r2SCAN+rVV10 predicts that HoScTe (P4/nmm) (remark: 4f moments left out; the magnetic order is undecided) has a maximum local moment m_max of 0.47 μ_B, a μ0M of 0.00 T, an absolute value of the spin polarization at EF of 0.00 % and an energy gain of the FM state over the most stable alternative spin configuration of -2 meV per magnetic atom.

r2SCAN, against HSE06's band edges predicts that a Co-on-Ga substitution in beta-gallium(III) oxide has a donor CTL below the CB minimum of 2.77 eV, an acceptor energy level EA measured from the top of the valence band of 3.20 eV and a deepest defect level measured from the nearest band edge of 1.41 eV.

r2SCAN+rVV10 gives the (20-1) surface of SbTeSe (C2/m, #12) an IP of 4.61 eV.

HSE06 gives RuW7Si16O48 (C2, #5) a crystal density of 5.32 g cm⁻³ and a ΔE vs. competing phases of 176 meV atom⁻¹.

r2SCAN, for its lowest face predicts that CuPSe (Pnma, #62) has a surface energy of 0.35 J/m² and a work function Φ of 5.31 eV.

HSE06 gives monosodium phosphoramidate (P63, #173) a calculated direct band gap of 7.06 eV.

QSGW with the vertex gives Tl2HgSiSe4 (I-42m, #121) an Eg (QSGW with vertex corrections) of 1.90 eV and a smallest direct gap in vertex-corrected quasiparticle self-consistent GW of 1.90 eV.

r2SCAN predicts that Ba3Ir2Zn7 (I4/mmm) has a rigidity modulus of 18 GPa and an elastic modulus of 47 GPa.

r2SCAN predicts that AgMoO2(AsO4) (Pnma, #62) has a formation energy per atom of -1.46 eV atom⁻¹.

RPBE gives the (110) surface of Co-Ga compound Co3Ga (Fm-3m, #225) (slab: large) a H adsorption energy (RPBE) of -0.50 eV, a Cl adsorption energy (RPBE) of -1.10 eV and a RPBE adsorption energy difference E_ads(H) − E_ads(Cl) of 0.60 eV.

PBEsol predicts that the scandium hafnium nitride ScHf5N4 (C2/m, #12) has a volume of 13.6 Å3/atom.

r2SCAN predicts that the Y-Mn-Co compound Y3MnCo8 (R-3m, #166) has a volume of 14.9 Å3/atom.

r2SCAN+rVV10 gives the (331) surface of zirconium zinc nitride Zr4Zn2N (Fd-3m, #227) a specific surface energy of 2.26 J/m².

HSE06, as a correction to r2SCAN+rVV10 predicts that the (110) surface of ordered CuAlSe1.5S0.5 (C2, #5) (remark: from the mean of two faces 0.5 eV apart) has a HSE06 ionisation potential (IP) of 6.02 eV and an electron affinity χ of the lowest-energy surface calculated with HSE06 of 3.51 eV.

BEEF-vdW, on RPBE's structures gives the (0001) surface of Li-Pd-Sn compound LiPdSn2 (R3m, #160) (remark: relaxed again to a volume 8% larger than its try's) a CH3 adsorption energy (BEEF-vdW) of 0.59 eV.

r2SCAN+U predicts that the (201) surface of Nd8Cr7RuO24 (P-1) (remark: 4f levels left out) has an IP of 4.62 eV.

r2SCAN+U gives Y7HgMn8Te8O48 (P1, #1) a crystal density of 5.66 g cm⁻³ and a ΔE vs. competing phases of 4 meV atom⁻¹.

HSE06+D3 gives CuInGeS4 (I-4, #82) a volume of 20.6 Å3/atom.

r2SCAN+rVV10 predicts that MgGa2SiAs4 (I-42m, #121) has a crystal density of 4.46 g cm⁻³, a ΔE vs. competing phases of 15 meV atom⁻¹ and a crystal binding energy relative to isolated atoms of 3.53 eV atom⁻¹.

r2SCAN gives the (110) surface of Co3Pb5Ge (C2/m) a work function of 3.95 eV.

r2SCAN gives ErRuAsO (P4/nmm, #129) a bulk modulus B of 120 GPa.

r2SCAN gives the uranium nickel antimonide UNiSb2 (P4/nmm, #129) a net magnetization of 0.00 μB per atom.

r2SCAN predicts that the (0001) surface of ThAl2 (P6/mmm) has a specific surface energy of 1.71 J/m².

the study of adsorption in HSE06 (starting from r2SCAN's structures) predicts that the (102) surface of chalcopyrite CuBSe2 has an adsorption energy E_ads of CO calculated with the HSE06 hybrid functional of -0.67 eV.